Simulation summary

Q: What does r²SCAN+rVV10 give for Ca$_{3}$Y$_{2}$ScTe$_{6}$ (space group C2/m)?
A: The average Ca Bader charge is 1.41 e, the average Y Bader charge is 1.70 e, the average Sc Bader charge is 1.55 e and the average Te Bader charge is -1.53 e.

Task: estimate the r²SCAN+U result for Li3Mn3Ti2O10 (space group P-1).
Answer: volume 10.3 Å³ per atom

Q: What does r²SCAN+rVV10 give for Tl$_{3}$PmAc$_{2}$S$_{6}$ (space group C2/m)?
A: The electron effective mass is 1.10 m₀.

Q: What does HSE06 give for Cu$_{3}$Fe(PO$_{4}$)$_{4}$ (space group Pm)?
A: The calculated energy band gap is 1.20 eV.

Task: estimate the r2SCAN result for Ba$_{2}$Pt$_{6}$SiB (space group R$\bar{3}$m).
Answer: volume 19.1 Å³ per atom

Task: estimate the r2SCAN result for V$_{4}$C$_{2}$AsS (space group P$\bar{6}$m2).
Answer: modulus of rigidity 127 GPa, elastic modulus (E) 317 GPa, Poisson's coefficient ν 0.25, density 6.05 g/cm^3, B 212 GPa and universal anisotropy factor A$_{U}$ 0.24

Task: estimate the r²SCAN+rVV10 result for Cs$_{3}$Re$_{2}$OCl$_{10}$ (space group I4/mmm).
Answer: modulus of rigidity 8.6 GPa, elastic modulus (E) 22.4 GPa, Poisson's coefficient ν 0.29, density 4.02 g/cm^3, B 18.1 GPa and universal anisotropy factor A$_{U}$ 0.87

Task: estimate the r2SCAN result for recoil-free γ-ray resonance absorption by iridium-193 in WFe$_{5}$Ir$_{6}$ (space group Immm).
Answer: average isomer shift relative to Ir metal 0.58 mm/s

Task: estimate the r2SCAN result for Tb$_{10}$Mn$_{13}$C$_{18}$ (space group I$\bar{4}$3m).
Answer: incompressibility 144 GPa

Q: What does r2SCAN give for Ba$_{2}$Pd$_{5}$In$_{4}$ (space group Fmmm)?
A: The perceptual lightness L* is 80, the a* (CIELAB colour) is -1, the b* is 14 and the CIELAB chroma is 14.

Task: estimate the r2SCAN result for PdSnSe (space group P2$_{1}$3).
Answer: distance between the nearest palladium and selenium atoms 2.60 angstrom and distance between the nearest palladium and tin atoms 2.66 angstrom

Task: estimate the r2SCAN result for V$_{2}$RhPd$_{6}$ (space group C2/m).
Answer: V 3d PDOS at E$_{F}$ (states/eV/V atom) 1.56, Rh 4d PDOS at E$_{F}$ (states/eV/Rh atom) 1.07 and Pd 4d PDOS at E$_{F}$ (states/eV/Pd atom) 0.55